DFT results

formula, case, theory, remark, result
non-polar orthorhombic (Pbcn) HfO2 with Ca on 6.25% of the cation sites and W on 6.25% of the cation sites, "stress-free, one quasi-random Hf28Ca2W2O64 cell", r2SCAN+rVV10, not checked against measurements, calculated bandgap (counting any defect levels) 3.27 eV
tetragonal (P42/nmc) ZrO2 with Ho on 12.5% of the cation sites and compensating vacancies on 3.12% of the O sites, "stress-free, one quasi-random Zr28Ho4O62 cell", DFT-PBEsol, not checked against measurements; 4f levels left out, calculated bandgap (counting any defect levels) 3.89 eV
"titanium-doped Hf0.75Zr0.25O2 in the polar Pca2_1 phase, Ti on 6.25% of cation sites", "σ = 0, Hf23Zr7Ti2O64 SQS (one configuration), lowest path found for P reversal of 32 f.u., no constraint on the path", HSE06 on r2SCAN+rVV10 geometries, -, calculated bandgap (at the transition state) 4.76 eV
"Mg-substituted ZnS in the zinc blende structure, with a Mg cation site fraction of 25%", "no applied stress, one SQS realization with cell contents Zn36Mg12S48", HSE06 on r2SCAN+rVV10 geometries, this method missed its lab check, calculated bandgap (counting any defect levels) 3.65 eV
polar orthorhombic (Pca21) HfO2 with Ca on 3.12% of the cation sites and Nb on 6.25% of the cation sites, "stress-free, one quasi-random Hf29Nb2CaO64 cell", HSE06 on r2SCAN+rVV10 geometries, not checked against measurements, calculated bandgap (counting any defect levels) 4.60 eV
"Hf0.5Zr0.5O2 (polar orthorhombic, No. 29) doped with Ca and Ta on 6.25% and 12.5% of the cation sites respectively", "σ = 0, Hf13Zr13Ta4Ca2O64 SQS (one configuration), lowest path found for P reversal of 32 f.u., no constraint on the path", HSE06 on r2SCAN+rVV10 geometries, -, calculated bandgap (at the transition state) 5.33 eV
"(Be, Si)-codoped AlN in the rocksalt structure (4.17% and 4.17% of cation sites, respectively)", "no applied stress, one SQS realization with cell contents Al44Be2Si2N48", DFT-PBEsol, the same calculation in HSE06 missed its lab check, calculated bandgap (counting any defect levels) 3.85 eV
wurtzite-phase Al0.75Sc0.25N in which arsenic occupies 8.33% of the anion positions, "σ = 0, Al36Sc12N44As4 SQS (one configuration), lowest path found for P reversal of 48 f.u., no constraint on the path", HSE06 on r2SCAN+rVV10 geometries, -, calculated bandgap (at the transition state) 2.39 eV
bilayer of GaSe-type GaInS2 (S-Ga-In-S from the bottom) on GaSe-type GaInS2 (S-In-Ga-S from the bottom) in AbbA BccB stacking, "sites labeled bottom to top, uppercase for anions and lowercase for cations", r2SCAN+rVV10, not checked against measurements, calculated bandgap 2.01 eV
"(Sc, V) co-doped monoclinic HfO2 (P21/c) with 3.12% Sc and 3.12% V on the cation sites", "no applied stress, one SQS realization with cell contents Hf30ScVO64", hybrid DFT (HSE06), not checked against measurements, calculated bandgap (counting any defect levels) 3.27 eV
antipolar orthorhombic (Pbca) HfO2 with Ba on 6.25% of the cation sites and Mo on 6.25% of the cation sites, "stress-free, one quasi-random Hf28Ba2Mo2O64 cell", HSE06 on r2SCAN+rVV10 geometries, not checked against measurements, calculated bandgap (counting any defect levels) 2.56 eV
bilayer of WSiGeN4 (N-Si-N-W-N-Ge-N from the bottom) on WSi2N4 in AbBcBbA CaAbAaC stacking, "stacking listed bottom to top, anions in uppercase, layers strained to a common in-plane lattice constant", HSE06 on r2SCAN+rVV10 geometries, not checked against measurements, calculated bandgap 2.33 eV
antipolar Pbca phase of HfO2 with Be substituted on 3.12% of the cation sites and 1.56% of the O sites vacant for charge compensation, "epitaxially strained to the (001) plane of the polar phase at 0% biaxial strain, in its own lowest-energy orientation, single Hf31BeO63 SQS", DFT (r2SCAN), not checked against measurements, calculated bandgap (counting any defect levels) 4.22 eV
"layered hexagonal GaN co-doped with 16.7 cat% Ca and 16.7 cat% Ti, held flat", "in-plane cell vectors of the wurtzite phase's (0001) plane scaled by +2% biaxial strain, one special quasi-random Ga32Ca8Ti8N48 cell", HSE06 on r2SCAN+rVV10 geometries, this method missed its lab check, calculated bandgap (counting any defect levels) 2.07 eV
polar orthorhombic (Pca21) ZrO2 with Er on 6.25% of the cation sites and compensating vacancies on 1.56% of the O sites, "(001) film at +2% biaxial strain, one quasi-random Zr30Er2O63 cell, lowest unconstrained path found for polarization reversal in 32 formula units", HSE06 on r2SCAN+rVV10 geometries, 4f levels left out, calculated bandgap (at the transition state) 4.95 eV
polar orthorhombic (Pca21) Hf0.5Zr0.5O2 with Y on 6.25% of the cation sites and W on 3.12% of the cation sites, "stress-free, one quasi-random Zr15Hf14Y2WO64 cell", HSE06 on r2SCAN+rVV10 geometries, not checked against measurements, calculated bandgap (counting any defect levels) 3.99 eV